Computed values

crystal; space group; case; theory; density of states N(E) averaged over approximately E_F ± 0.2 eV [states/eV per atom]
HfSeTe; P3m1; 2D form, number of layers: 1; rev-vdW-DF2; 0.162